When trigonal V4ZrS10 (P-3m1) (biaxial ε∥ = -1%, (0001) plane) is calculated with DFT-LDA, the total magnetic moment per atom is 0.1 Bohr magnetons per atom. When monoclinic Pt4CoCu5 (C2/m) is calculated with BEEF-vdW, the total magnetic moment per atom is 0.3 Bohr magnetons per atom. When monoclinic MoPt2Se4Te2 (Cm) is calculated with HSE06 hybrid DFT, the total magnetic moment per atom is 0.2 Bohr magnetons per atom. When Fe2Pt2Ni3 (Cmmm) (+1% uniaxial strain along [100]) is calculated with BEEF-vdW, the total magnetic moment per atom is 1.1 Bohr magnetons per atom.